Simulation summary

## ZrF4 in P42/m, neutral Zr vacancy, Zr-rich
DFT (r2SCAN) results
net magnetic moment change Δμ: 0.0 μB